Q: What does ωB97M-V/SMD//B3LYP-D4 give for the aqueous Si-Si bond oxidation reaction Si(OH)3-SiH2OH + H2O2 (cluster model of silicon) (stepwise oxidation mechanism, 3 additional explicit waters, etchant concentration 1 mol/L) (remark: this method missed its lab check; the change with temperature is unreliable)?
A: The overall free-energy barrier ΔG‡ (80 °C, largest climb from the reactants or any earlier minimum) is 107.7 kJ/mol and the log10 of the Eyring rate constant per bond (s⁻¹) at 80 °C and 1 M etchant is -3.1.

Task: estimate the ωB97M-V/SMD//B3LYP-D4 result for Ti–O bond cleavage in Ti(OH)3-OTi(OH)3 (a cluster model of TiO2) by HF2⁻ in aqueous solution (plus 4 explicit H2O, etchant conc. 1 M, route beginning with attachment of the incoming group to the metal) (remark: this method missed its lab check; the change with temperature is unreliable; the metal has fewer neighbors than in many solids, so may react far more easily than its film; the metal may hold too few waters; ωB97M-V's barriers on metals are below measured ones; forms with a further bridge, which can be much lower, were left out).
Answer: overall free-energy barrier ΔG‡ (80 °C, largest climb from the reactants or any earlier minimum) 42.3 kJ/mol and log10 of the Eyring rate constant per bond (s⁻¹) at 80 °C and 1 M etchant 6.6

Q: What does ωB97M-V/SMD//B3LYP-D4 give for the aqueous cleavage of the Si-P bond of SiF3-PH2 (a cluster model of phosphorus-doped silicon) by HF (with 3 extra explicit water molecules and 1 M etchant, via an associative route) (remark: this method missed its lab check; the change with temperature is unreliable)?
A: The overall free-energy barrier ΔG‡ (80 °C, largest climb from the reactants or any earlier minimum) is 48.1 kJ/mol and the log10 of the Eyring rate constant per bond (s⁻¹) at 80 °C and 1 M etchant is 5.7.

Task: estimate the ωB97M-V/SMD//B3LYP-D4 result for H2F3⁻-mediated Si–N bond breaking in the Si(NH2)2(OH)-N(SiH3)2 cluster model of silicon nitride in water (with 3 extra explicit water molecules and 1 M etchant, via an associative route) (remark: this method missed its lab check; the change with temperature is unreliable; probably overstates the barrier, as another protonated group would leave first; ωB97M-V's Si-N barriers are far below those from measured etch rates).
Answer: overall free-energy barrier ΔG‡ (80 °C, largest climb from the reactants or any earlier minimum) 80.9 kJ/mol and log10 of the Eyring rate constant per bond (s⁻¹) at 80 °C and 1 M etchant 0.9

Q: What does ωB97M-V/SMD//B3LYP-D4 give for H3O⁺-mediated Zr–O bond hydrolysis in Zr(OH)3–OZr(OH)3 (ZrO2 cluster model) in aqueous solution (1 M etchant, +2 explicit H2O, hydrolytic cleavage) (remark: this method missed its lab check; the change with temperature is unreliable; the metal has fewer neighbors than in many solids, so may react far more easily than its film; the metal may hold too few waters; ωB97M-V's barriers on metals are below measured ones; forms with a further bridge, which can be much lower, were left out)?
A: The overall free-energy barrier ΔG‡ (80 °C, largest climb from the reactants or any earlier minimum) is 47.0 kJ/mol, the log10 of the Eyring rate constant per bond (s⁻¹) at 80 °C and 1 M etchant is 5.9, the overall free-energy barrier ΔG‡ (160 °C, largest climb from the reactants or any earlier minimum) is 47.8 kJ/mol and the log10 of the Eyring rate constant per bond (s⁻¹) at 160 °C and 1 M etchant is 7.2.

Q: What does ωB97M-V/SMD//B3LYP-D4 give for the aqueous cleavage of the Si-O bond of Si(OSiH3)(OH)F-OSiH3 (a cluster model of SiO2) by H3PO4 with H3O⁺ (3 further explicit waters, etchant at 1 mol/L, its parts already together, associative path) (remark: this method missed its lab check; the change with temperature is unreliable)?
A: The overall free-energy barrier ΔG‡ (80 °C, largest climb from the reactants or any earlier minimum) is 82.4 kJ/mol, the log10 of the pseudo-first-order Eyring rate constant per bond in s⁻¹ at 80 °C and 1 mol/L preassociated etchant is 0.7, the overall free-energy barrier ΔG‡ (160 °C, largest climb from the reactants or any earlier minimum) is 101.6 kJ/mol and the log10 of the pseudo-first-order Eyring rate constant per bond in s⁻¹ at 160 °C and 1 mol/L preassociated etchant is 0.7.

Task: estimate the ωB97M-V/SMD//B3LYP-D4 result for the aqueous oxidation of the Si-Si bond of SiF-Si at a corner of a ten-atom cage cut from silicon and capped with H, as on a (111) face (a cluster model of silicon) by peracetic acid with HF (nonconcerted oxidation, 3 additional explicit H₂O, 1 M preformed etchant complex) (remark: this method missed its lab check; the change with temperature is unreliable).
Answer: overall free-energy barrier ΔG‡ (80 °C, largest climb from the reactants or any earlier minimum) 97.1 kJ/mol and log10 of the pseudo-first-order Eyring rate constant per bond in s⁻¹ at 80 °C and 1 mol/L preassociated etchant -1.5

Task: estimate the ωB97M-V/SMD//B3LYP-D4 result for the aqueous cleavage of the Si-Ge bond of Si(GeH3)(SiH3)(OH)-GeH3 (a cluster model of SiGe) by F⁻ (3 further explicit waters, etchant at 1 mol/L, associative path) (remark: this method missed its lab check; the change with temperature is unreliable; ωB97M-V's barriers for Ge and SiGe are far above those from measured etch rates).
Answer: overall free-energy barrier ΔG‡ (80 °C, largest climb from the reactants or any earlier minimum) 52.4 kJ/mol and log10 of the Eyring rate constant per bond (s⁻¹) at 80 °C and 1 M etchant 5.1